DFT results

| formula | system | functional | remark | result |
|---|---|---|---|---|
| amorphous In-Ga-Zn-O (In:Ga:Zn = 2:3:1) | O atom (bonded to 2 In and 1 Ga; 3.47 Å from the defect) at interstitial H (charge +1; as a hydroxyl; nearest metals Ga at 2.6 Å, Zn at 2.6 Å, In at 2.7 Å, In at 2.7 Å and In at 2.7 Å) | r²SCAN | not checked against measurements; a learned potential made the glass; the structure isn't a minimum in HSE06; includes a lasting rearrangement of the glass; without the cell's charged background, about 0.2 eV higher per unit of positive charge; with the core hole its sign may differ | initial-state O 1s binding-energy shift (relative to its element's mean in the defect-free film) -0.37 eV; initial-state O 1s binding-energy shift (relative to the same atom without the defect) -0.36 eV |
| indium zinc oxide (amorphous, 5 In per 1 Zn) | O atom (bonded to 3 In; 2.43 Å from the defect) at interstitial H (charge +1; as a hydroxyl; nearest metals Zn at 2.4 Å, In at 2.7 Å, In at 2.8 Å, In at 3.0 Å and In at 3.5 Å) | r²SCAN | not checked against measurements; a learned potential made the glass; without the cell's charged background, about 0.2 eV higher per unit of positive charge; with the core hole its sign may differ | initial-state O 1s binding-energy shift (relative to its element's mean in the defect-free film) -0.22 eV; initial-state O 1s binding-energy shift (relative to the same atom without the defect) 0.07 eV |
| gallium zinc oxide (amorphous, 1 Ga per 2 Zn) | O atom (neighbours Ga at 1.86 Å (which has 5 O), Zn at 1.97 Å (4 O), Zn at 1.99 Å (4 O), Zn at 2.28 Å (3 O); 2.77 Å from the defect) at interstitial H (charge -1; as H on metal; nearest metals Zn at 1.6 Å, Ga at 2.9 Å, Zn at 3.0 Å, Zn at 3.2 Å and Ga at 3.4 Å) | r²SCAN | not checked against measurements; a learned potential made the glass; usually not the lowest form at this charge; without the cell's charged background, about 0.2 eV higher per unit of positive charge; with the core hole its sign may differ | initial-state O 1s binding-energy shift (relative to its element's mean in the defect-free film) -0.06 eV; initial-state O 1s binding-energy shift (relative to the same atom without the defect) -0.60 eV |
| indium zinc oxide (amorphous, 1 In per 2 Zn) | O atom (bonded to 1 In and 3 Zn; 3.37 Å from the defect) at an O vacancy (charge +2; the missing O was bonded to 1 In and 3 Zn; nearest metals Zn at 2.0 Å, Zn at 2.1 Å, Zn at 2.5 Å, In at 2.8 Å and In at 2.9 Å) | r²SCAN | not checked against measurements; a learned potential made the glass; includes a lasting rearrangement of the glass; without the cell's charged background, about 0.2 eV higher per unit of positive charge; with the core hole its sign may differ | initial-state O 1s binding-energy shift (relative to its element's mean in the defect-free film) 0.40 eV; initial-state O 1s binding-energy shift (relative to the same atom without the defect) -0.06 eV |
| gallium zinc oxide (amorphous, 5 Ga per 1 Zn) | O atom (bonded to 3 Ga; 3.18 Å from the defect) at an O vacancy (charge +2; the missing O was bonded to 3 Ga; nearest metals Ga at 1.9 Å, Ga at 2.2 Å, Ga at 2.3 Å, Ga at 3.0 Å and Ga at 3.5 Å) | r²SCAN | not checked against measurements; a learned potential made the glass; without the cell's charged background, about 0.2 eV higher per unit of positive charge; with the core hole its sign may differ | initial-state O 1s binding-energy shift (relative to its element's mean in the defect-free film) 0.49 eV; initial-state O 1s binding-energy shift (relative to the same atom without the defect) -0.01 eV |
| indium gallium oxide (amorphous, 1 In per 2 Ga) | O atom (bonded to 3 In and 1 Ga; to 2 In and 1 Ga without the defect; 2.84 Å from the defect) at an O vacancy with one H 3.6 Å away (charge -1; as H on metal; the missing O was bonded to 1 In and 2 Ga; the metals nearest to the vacant site are In at 1.5 Å, Ga at 1.7 Å, In at 2.5 Å, Ga at 3.0 Å and Ga at 3.3 Å) | r²SCAN | not checked against measurements; a learned potential made the glass; metals trap two of the electrons, and in HSE06 such forms are almost never as stable as charge +1; without the cell's charged background, about 0.2 eV higher per unit of positive charge; with the core hole its sign may differ | initial-state O 1s binding-energy shift (relative to its element's mean in the defect-free film) -0.29 eV; initial-state O 1s binding-energy shift (relative to the same atom without the defect) -0.24 eV |
| indium zinc oxide (amorphous, 1 In per 5 Zn) | interstitial H (charge +1) | r²SCAN | not checked against measurements; a learned potential made the glass; without the cell's charged background, about 0.2 eV higher per unit of positive charge; with the core hole its sign may differ; some sites include a lasting rearrangement of the glass | initial-state O 1s binding-energy shift (averaged over the O other than a hydroxyl's within 4 Å of the defect, relative to the same atoms without it, mean over 27 sites) 0.06 eV; initial-state O 1s binding-energy shift (averaged over the O other than a hydroxyl's within 4 Å of the defect, relative to the same atoms without it, lowest of 27 sites) -0.14 eV; initial-state O 1s binding-energy shift (averaged over the O other than a hydroxyl's within 4 Å of the defect, relative to the same atoms without it, highest of 27 sites) 0.26 eV |
| indium gallium oxide (amorphous, 3 In per 1 Ga) | O atom (bonded to 3 In and 1 Ga; 2.98 Å from the defect) at an O vacancy holding one H (charge -1; as H on metal; the missing O was bonded to 2 In and 2 Ga; nearest metals Ga at 1.8 Å, In at 2.3 Å, In at 2.6 Å, Ga at 3.4 Å and Ga at 3.5 Å) | r²SCAN | not checked against measurements; a learned potential made the glass; the structure isn't a minimum in HSE06; it may ionize in a larger cell; metals trap two of the electrons, and in HSE06 such forms are almost never as stable as charge +1; includes a lasting rearrangement of the glass; without the cell's charged background, about 0.2 eV higher per unit of positive charge; with the core hole its sign may differ | initial-state O 1s binding-energy shift (relative to its element's mean in the defect-free film) 0.13 eV; initial-state O 1s binding-energy shift (relative to the same atom without the defect) -0.09 eV |
| amorphous In-Ga-Zn-O (In:Ga:Zn = 3:1:2) | O atom (of a hydroxyl; neighbours Ga at 1.92 Å (which has 4 O), Zn at 2.21 Å (3 O), In at 2.23 Å (6 O); H at 1.007 Å; 1.01 Å from the defect) at interstitial H (charge -1; as a hydroxyl; nearest metals Ga at 2.3 Å, Zn at 2.6 Å, In at 2.7 Å, Ga at 2.8 Å and In at 2.8 Å) | r²SCAN | not checked against measurements; a learned potential made the glass; it may ionize in a larger cell; metals trap two of the electrons, and in HSE06 such forms are almost never as stable as charge +1; without the cell's charged background, about 0.2 eV higher per unit of positive charge; with the core hole its sign may differ | initial-state O 1s binding-energy shift (relative to its element's mean in the defect-free film) 1.12 eV; initial-state O 1s binding-energy shift (relative to the same atom without the defect) 1.23 eV |
| indium gallium oxide (amorphous, 2 In per 1 Ga) | O atom (bonded to 1 In and 2 Ga; 3.28 Å from the defect) at an O vacancy holding one H (charge -1; as H on metal; the missing O was bonded to 2 In and 2 Ga; nearest metals In at 1.9 Å, Ga at 2.1 Å, In at 2.2 Å, Ga at 2.3 Å and Ga at 3.4 Å) | r²SCAN | not checked against measurements; a learned potential made the glass; it may ionize in a larger cell; metals trap two of the electrons, and in HSE06 such forms are almost never as stable as charge +1; includes a lasting rearrangement of the glass; without the cell's charged background, about 0.2 eV higher per unit of positive charge; with the core hole its sign may differ | initial-state O 1s binding-energy shift (relative to its element's mean in the defect-free film) -0.14 eV; initial-state O 1s binding-energy shift (relative to the same atom without the defect) -0.10 eV |
| amorphous In-Ga-Zn-O (In:Ga:Zn = 1:2:1) | O atom (bonded to 1 In and 2 Ga; 3.10 Å from the defect) at an O vacancy holding one H (charge -1; as H on metal; the missing O was bonded to 1 In, 1 Ga and 1 Zn; nearest metals In at 1.6 Å, Zn at 1.9 Å, Ga at 2.1 Å, Ga at 3.1 Å and Ga at 3.3 Å) | r²SCAN | not checked against measurements; a learned potential made the glass; it may ionize in a larger cell; metals trap two of the electrons, and in HSE06 such forms are almost never as stable as charge +1; includes a lasting rearrangement of the glass; without the cell's charged background, about 0.2 eV higher per unit of positive charge; with the core hole its sign may differ | initial-state O 1s binding-energy shift (relative to its element's mean in the defect-free film) 0.14 eV; initial-state O 1s binding-energy shift (relative to the same atom without the defect) -0.43 eV |
| amorphous InGaZnO₄ generated with a cooling rate of 270 K/ps | O atom (bonded to 2 In and 1 Ga; to 2 In, 1 Ga and 1 Zn without the defect; 2.64 Å from the defect) at an O vacancy with one H 3.0 Å away (charge -1; as H on metal; the missing O was bonded to 1 In, 1 Ga and 1 Zn; the metals nearest to the vacant site are Zn at 1.6 Å, In at 2.0 Å, Ga at 2.5 Å, Zn at 3.1 Å and Zn at 3.5 Å) | r²SCAN | not checked against measurements; a learned potential made the glass; it may ionize in a larger cell; metals trap two of the electrons, and in HSE06 such forms are almost never as stable as charge +1; includes a lasting rearrangement of the glass; without the cell's charged background, about 0.2 eV higher per unit of positive charge; with the core hole its sign may differ | initial-state O 1s binding-energy shift (relative to its element's mean in the defect-free film) -0.28 eV; initial-state O 1s binding-energy shift (relative to the same atom without the defect) -0.34 eV |
| indium zinc oxide (amorphous, 2 In per 1 Zn) | O atom (bonded to 3 In and 1 Zn; 3.70 Å from the defect) at interstitial H (charge -1; as a hydroxyl; nearest metals In at 2.4 Å, In at 2.5 Å, In at 2.6 Å, Zn at 2.6 Å and In at 2.9 Å) | r²SCAN | not checked against measurements; a learned potential made the glass; the structure isn't a minimum in HSE06; it may ionize in a larger cell; metals trap two of the electrons, and in HSE06 such forms are almost never as stable as charge +1; includes a lasting rearrangement of the glass; without the cell's charged background, about 0.2 eV higher per unit of positive charge; with the core hole its sign may differ | initial-state O 1s binding-energy shift (relative to its element's mean in the defect-free film) -0.18 eV; initial-state O 1s binding-energy shift (relative to the same atom without the defect) 0.09 eV |
| amorphous In-Ga-Zn-O (In:Ga:Zn = 4:1:1) | O atom (bonded to 3 In and 1 Zn; 2.86 Å from the defect) at an O vacancy (charge +2; the missing O was bonded to 2 In and 1 Zn; nearest metals In at 2.3 Å, Zn at 2.4 Å, In at 2.6 Å, Zn at 2.9 Å and In at 3.1 Å) | r²SCAN | not checked against measurements; a learned potential made the glass; without the cell's charged background, about 0.2 eV higher per unit of positive charge; with the core hole its sign may differ | initial-state O 1s binding-energy shift (relative to its element's mean in the defect-free film) 0.31 eV; initial-state O 1s binding-energy shift (relative to the same atom without the defect) 0.21 eV |
| amorphous In-Ga-Zn-O (In:Ga:Zn = 5:1:6) | O atom (bonded to 2 In and 2 Zn; 3.52 Å from the defect) at interstitial H (charge +1; as a hydroxyl; nearest metals Zn at 2.4 Å, In at 2.5 Å, In at 2.6 Å, In at 2.7 Å and In at 3.0 Å) | r²SCAN | not checked against measurements; a learned potential made the glass; the structure isn't a minimum in HSE06; without the cell's charged background, about 0.2 eV higher per unit of positive charge; with the core hole its sign may differ | initial-state O 1s binding-energy shift (relative to its element's mean in the defect-free film) -0.02 eV; initial-state O 1s binding-energy shift (relative to the same atom without the defect) 0.12 eV |
| amorphous Ga2O3 | O atom (bonded to 3 Ga; 3.90 Å from the defect) at interstitial H (charge -1; as H on metal; nearest metals Ga at 1.6 Å, Ga at 2.5 Å, Ga at 3.0 Å, Ga at 3.2 Å and Ga at 3.3 Å) | r²SCAN | not checked against measurements; a learned potential made the glass; usually not the lowest form at this charge; includes a lasting rearrangement of the glass; without the cell's charged background, about 0.2 eV higher per unit of positive charge; with the core hole its sign may differ | initial-state O 1s binding-energy shift (relative to its element's mean in the defect-free film) 0.46 eV; initial-state O 1s binding-energy shift (relative to the same atom without the defect) 0.07 eV |